First-principles data

HSE gives the (Va_{Ge} + B_{Si}) complex in zinc-blende Si0.5Ge0.5 (an ordered alloy) (remark: B_Si–v_Ge(-1) can rearrange into a lower defect; B_Si–v_Ge(-2) can rearrange into a lower defect) an E(1-/2-) - E_VBM of 0.98 eV and an E_CBM - E(1-/2-) of 0.11 eV.

r2SCAN with HSE06 band edges predicts that a Mn_{Zr} center in SrZr(PO4)2 in P-1 (remark: further charges may be stable) has a ZPL energy for electron capture by the 0 charge state of 3.47 eV, a lattice reorganization energy λ (e⁻ capture, initial q = 0) of 1.54 eV, a mean energy of the phonons coupled to electron capture by a center of charge 0 of 87 meV, a lower bound to the Huang-Rhys S factor for electron capture at a centre in charge state 0 of 17.8, a classical electron capture barrier ΔE_b (initial charge 0) of 0.61 eV and an E_em (radiative e⁻ capture, initial charge 0) of 1.93 eV.